Calculated properties

Task: estimate the binary-encounter-Bethe (BEB) theory on Hartree-Fock orbitals with an ωB97M-V threshold result for gaseous Ru(C6H6)(cod) (name: (benzene)(1,5-cyclooctadiene)ruthenium) (remark: not checked against measurements).
Answer: Maxwellian electron-impact ionization rate coefficient at Te = 2 eV 2.3e-15 m³/s